Computed values

At the DFT-HSE06 level, a random alloy of V0.625Ti0.375O2 (Pmma) (remark: The cell didn't keep the structure that is given, since the atoms of one kind of site moved 0.15 Å together, so its values are those of a distorted form) shows a calculated bandgap energy of 2.10 eV.